Simulation summary

We ran DFT (r2SCAN) on Ca2Pd2Sn [Immm] and found that its phonon-limited resistivity at 300 K is 16.4 μΩ cm.
We ran DFT (PBEsol) on CaCuGa2Si [#44] and found that its phonon-limited resistivity at 300 K is 15.1 μΩ cm.